DFT results

Compound & Symmetry & System & Theory & Remark & Result \\
\hline
V5GaAl2 & I4/mmm & (100) surface, 7.3 Å film & HISS & - & density of states within about 0.2 eV of the Fermi energy 0.490 states/eV per atom \\
MnNb2Pd & P4/mmm & (110) facet, 6.1 Å thin film & DFT-HSE06 & doubtful & density of states within about 0.2 eV of the Fermi energy 0.375 states/eV per atom \\
CrLaOSe2 & C2/m & (010) facet, 5.8 Å thin film & DFT-PBEsol & - & density of states within about 0.2 eV of the Fermi energy 0.244 states/eV per atom; spin polarization around the Fermi energy 78.85 %; maximum site-projected spin moment 3.355 μB \\
Al & P4132 & (001) surface, 8.7 Å film & DFT-r2SCAN & - & density of states within about 0.2 eV of the Fermi energy 0.365 states/eV per atom \\